First-principles data

Crystal & System & Method & Remark & Absolute IR intensity A per cell (E ∥ surface, both directions summed) [km/mol] \\
\hline
α-cristobalite SiO$_2$(101) surface with 4.9 single silanol groups per nm² & band of the Zn-O stretch of OH bonded to Zn (mixed with the Zn-O stretch of O bonded to Si and Zn; motion of the slab's own bonds; one mode per cell) at the reacting site before the step Zn-O-H* + Hf(NMe2)4 → Zn-O-Hf(NMe2)3* + HNMe2 (earlier: ZnMe2 binds at O-H and loses Me as CH4, then H2O replaces the grafted group's Me with OH, releasing CH4), in-plane cell area of 1.6 nm² & GGA-PBEsol & not checked against measurements; less sure, as it couples to atoms that were held; rough, from few k-points & 0.7 \\